DFT results

| crystal | case | method | remark | ¹⁷O quadrupolar coupling constant C_Q [MHz] |
|---|---|---|---|---|
| amorphous InGaZnO4 (cooled at 3 K/ps) | O atom (bonded to 2 Ga and 1 Zn; 3.19 Å from the defect) at an O vacancy (charge 0; the missing O was bonded to 1 In, 1 Ga and 2 Zn; nearest metals Ga at 1.6 Å, Zn at 1.9 Å, Zn at 2.5 Å, In at 2.5 Å and Ga at 3.5 Å) | HSE06 on r2SCAN geometries | such values missed their lab check; a learned potential made the glass | 4.27 |